Simulation summary

Formula  Case  Theory  Remark  C_Q(⁷¹Ga) [MHz]
low-density a-InGaZnO4 (ρ = 5.24 g/cm³)  Ga atom (bonded to 4 O; 3.72 Å from the defect) at an O vacancy (charge +2; the missing O was bonded to 2 In and 2 Zn; nearest metals In at 2.4 Å, Zn at 2.4 Å, Zn at 2.5 Å, In at 2.7 Å and Ga at 3.4 Å)  LAK on r2SCAN geometries  such values missed their lab check; a learned potential made the glass  22.6